{"formula": "spinel CuFeCr₄S₈", "xc": "DFT (HSE06)", "energy gap E_g of the HSE06 starting point for one-shot GW [eV]": 1.04}